DFT results

1. MoS2, sheet: GGA-PBEsol calculated smallest direct gap 1.810 eV